Formula	Case	Functional	Remark	Result
dimerized Si₀.₅Ge₀.₅(100)-(2×1) with all dimer atoms singly capped by hydrogen	etch step (*Ge)(*Si)(*SiH)GeH + HF(g) → (*Ge)(*SiH)GeHF + *SiH (HF breaking the Ge-Si back bond), Ge bound before reaction to one H (1.54 Å), two Si (2.40 and 2.46 Å) and another Ge (2.44 Å), of which the 2.40 Å bond breaks, 1.22 nm² in-plane cell	HSE06-D3(BJ)//r2SCAN+rVV10	its k-points omit Γ, so the gap may be too wide; one random arrangement of the alloy	computed thin-slab bandgap (before the etch step, surface states included) 2.07 eV; energy of the highest occupied state of the initial slab, referenced to vacuum -5.26 eV; slab LUMO energy vs. vacuum before the reaction step -3.19 eV; computed thin-slab bandgap (transition state, surface states included) 1.83 eV; computed Eg of the thin slab with adsorbed products, surface states included 2.15 eV
amorphous Ga-Zn mixed oxide with a molar Ga-to-Zn ratio of 5:1	Ga atom (bonded to 4 O; 3.33 Å from the defect) at an O vacancy (charge +2; the missing O was bonded to 3 Ga; nearest metals Ga at 2.2 Å, Ga at 2.5 Å, Ga at 2.6 Å, Ga at 3.1 Å and Zn at 3.1 Å)	LAK on r2SCAN geometries	such values missed their lab check; a learned potential made the glass	⁷¹Ga quadrupole coupling constant (C_Q) 19.1 MHz
w-AlN	Al-site Mn, charge -1, spin 5/2, about C3v symmetry, nucleus: Al with 4 N at 1.89 Å, 4.99 Å from the atom with the most spin	PBEsol on HSE06 geometries	-	²⁷Al quadrupolar coupling constant 0.57 MHz; atomic spin population (Voronoi partitioning) 0.004 electrons
substitutional Rh at a top-layer Si site of the Si-terminated ZrSi₂(021) surface	axes c < a < b	RPBE on rescaled rev-vdW-DF2 geometries	the same calculation in rev-vdW-DF2 missed its lab check on pure metals	E_sub (Rh replacing Si, solid Rh and Si as references) 0.34 eV; ΔE_seg (this site minus the equivalent site at 5.6 Å depth) -0.55 eV
amorphous Si3N4 with 4.3 NH2 and 4.3 NH per nm²	etch step (*N)3Si(NH2) + HF(g) + NH3(g) → (*N)3SiF + NH3(g) + NH3(g) (HF replacing NH2, with NH3 as the proton's relay), at the Si that starts bonded to N at 1.73, N at 1.73, N at 1.79 and N at 1.79 Å, whose 1.73 Å bond breaks, 1.16 nm² cell	transition-state theory on r2SCAN+rVV10	this method missed its lab check on barriers; a proton is already shared or passed in the adsorbed state; its edge-sharing tetrahedra may be unusually reactive; one patch of a glass that a learned potential made; one site of one small amorphous model; the surface is metastable, as it has a lower form	log10(k/s⁻¹) for barrier crossing from the adsorbed state at 25 °C -6.4; log10(k/s⁻¹) for barrier crossing from the adsorbed state at 250 °C 1.9; log10(k/s⁻¹) for barrier crossing from the adsorbed state at 600 °C 6.3
Ti-doped 3C-SiC (F-43m) with 6.25% of the Si sites substituted (3.0×10²¹ cm⁻³)	periodic dopants in the neutral charge state, lattice vectors of the r2SCAN-relaxed undoped host, spin-orbit effects omitted	r2SCAN meta-GGA	not checked against measurements	conduction-band velocity normalised to the undoped value, after correction for supercell folding, at the energy to which one electron per dopant would fill the band 0.80; unfolded conduction-band spectral weight at the Fermi level expected for one electron per dopant 66 %; Ti contribution to the conduction band at the energy reached by filling it with one electron per dopant 37 %; fraction of the conduction band on the replaced host atom prior to doping, at the filling level for one electron per dopant 4.7 %
amorphous In-Ga mixed oxide with a molar In-to-Ga ratio of 3:1	O atom (bonded to 2 In and 1 Ga at 1.82 to 2.15 Å), no defects, quench #6	r2SCAN with semicore states	such values missed their lab check; a learned potential made the glass	C_Q(¹⁷O) 5.48 MHz
ferroelectric Pca2_1 ZrO₂(001) film sandwiched between Ti-terminated TiN(111) electrodes under short-circuit conditions	8 cation planes thick, rock-salt TiN strained to fit the film, abrupt single-domain model, polarization counted from cubic fluorite, with 1/2 O added and 1/2 H added for each outermost cation at its top interface, polarized toward the top interface	PBEsol on r2SCAN+rVV10 geometries	not checked against measurements; includes any change in the interface's reconstruction	ΔEOH relative to the stoichiometric interface, O₂ and H₂ references at 0 K, uncorrected -6.01 eV per OH added